C-doped Σ7 (321)[-111] symmetric tilt grain boundary of bcc W, number of solute atoms per unit GB area = 1.06 nm⁻²
functional: DFT-PBEsol
remark: the same calculation in r2SCAN missed its lab check
minimum segregation energy over all sites, relative to the most stable bulk W site (negative if bound): -2.25 eV